Computed values

crystal & case & method & remark & reaction energy to the adsorbed products, relative to the separated reactants [eV] \\
\hline
Si0.5Ge0.5(100)-(2×1), with one H on each dimer atom & reaction Si2H6 → SiH2(SiH3)* + H* (opening one of the surface's Si-Ge bonds), 1.22 nm² cell & rev-vdW-DF2//r2SCAN+rVV10 & not checked against measurements; one random arrangement of the alloy & -0.37 \\